First-principles data

compound, space group, functional, mean atomic volume [Å³/atom]
ordered ZnSe0.4Te0.6, I-4m2, Stillinger-Weber (force field), 26.2
Sr2TlTaO6 (strontium thallium tantalum oxide), Fm-3m, MACE-MPA-0+D3(BJ) (machine-learned potential), 14.6